formula	symmetry	case	method	remark	result	experiment
Ba2SrBeO4	C2/c	(101) surface	band alignment in G0W0 (on r2SCAN's bands)	about 1.2 eV less on a face of like energy	IP (G0W0, most stable surface) 4.76 eV; G0W0 electron affinity -0.12 eV	-
Ba2Nd2Fe4O11	Cmmm	-	r2SCAN+U	-	shear modulus 84 GPa; Young's modulus E 214 GPa	-
Cu2GaAlO4	P2/c, monoclinic	-	DFT-HSE06	-	E_f -1.80 eV/atom	-
SrCaBN2Cl	Pnma, orthorhombic	-	DFT-r2SCAN	-	bulk elastic modulus 63 GPa	-
LiHfAl2 (110) surface	Fm-3m, cubic	-	DFT-PBEsol	-	work function φ 4.31 eV	-
GeBr2	P-3m1	-	r2SCAN+D4	-	bulk elastic modulus 17 GPa	-
Mn9Rh2Te9	P-3, trigonal	-	DFT-r2SCAN	the magnetic order is undecided	total magnetic moment per atom 1.15 μB per atom	-
BaSe3S4	P3, trigonal	-	DFT-PBEsol	-	cell volume per atom 26.8 Å^3/atom	-
NaB4P5	P-4m2	-	r2SCAN, with faces that a learned potential relaxed and DFT didn't	-	nanoparticle formation energy ΔE_f at a size of 5 nm, using slab models relaxed only with a machine-learned interatomic potential -0.303 eV/atom	-
CuInUS3	Cmcm, orthorhombic	-	DFT-HSE06	-	calculated VBM–CBM gap 1.74 eV	-
La2AsO2	P-3m1, trigonal	-	DFT-r2SCAN	-	theoretical density 6.01 g/cc; formation energy ΔE_cp relative to the most competing phases 118 meV atom⁻¹; cohesive energy per atom 6.15 eV/atom; N(E_F) 0.33 per eV per atom	-
CaLa2S4	I-42d	-	DFT-HSE06	-	calculated VBM–CBM gap 3.06 eV	CaLa2S4 (Th3P4 type, I-43d): band gap = 2.7 eV (powder)
Mg35Se	Pm, monoclinic	-	DFT-r2SCAN	-	total magnetic moment per atom 0.00 μB per atom	-
Al2Si2O7	P21/c, monoclinic	-	DFT-r2SCAN	-	theoretical density 3.58 g/cc; formation energy ΔE_cp relative to the most competing phases 53 meV atom⁻¹; cohesive energy per atom 6.41 eV/atom	Al2Si2O7 (metakaolinite): density = 2.6 g/cm³ (298 K)
NaLiCa2Mn2V4(PO4)6	P1, triclinic	gap: HSE06, wavelength: 589, thickness: 500	r2SCAN+U	-	calculated Kane energy at the minimum direct band gap 0.01 eV	-
beta-hafnium molybdate	-	N dopant on an O site (N_O)	r2SCAN, against HSE06's band edges	-	classical energy barrier to non-radiative capture at the defect 0.62 eV; acceptor-related emission peak energy 1.49 eV	-
Y4Ir3	I-43d, cubic	-	DFT-r2SCAN	-	bulk elastic modulus 101 GPa	-
TaSi4N7	P63mc, hexagonal	-	DFT-r2SCAN	-	shear modulus 135 GPa; Young's modulus E 341 GPa	-
yttrium scandium gallium garnet	Ia-3d, cubic	-	DFT-r2SCAN	-	shear modulus 82 GPa; Young's modulus E 210 GPa	Y3Sc2Ga3O12 (garnet, Ia-3d): Young's modulus = 218 GPa (single crystal, Nd,Cr-doped laser crystal)
Zr19Te20	Pm, monoclinic	-	DFT-r2SCAN	-	cell volume per atom 24.9 Å^3/atom	-
ZnGa2SiP4	I-42m, tetragonal	-	DFT-r2SCAN	-	cell volume per atom 19.6 Å^3/atom	-
thorite (thorium(IV) silicate)	-	-	DFT-r2SCAN	-	theoretical density 6.65 g/cc; formation energy ΔE_cp relative to the most competing phases -19 meV atom⁻¹; cohesive energy per atom 7.29 eV/atom	density = 6.668 g/cm³ (thorite, X-ray)
cupric telluride	P-3m1, trigonal	-	DFT-r2SCAN	-	total magnetic moment per atom 0.00 μB per atom	-
Ni8IrAl8Si2	R3m, rhombohedral	-	DFT-r2SCAN	-	theoretical density 6.66 g/cc; formation energy ΔE_cp relative to the most competing phases 31 meV atom⁻¹; cohesive energy per atom 4.98 eV/atom; N(E_F) 0.31 per eV per atom	-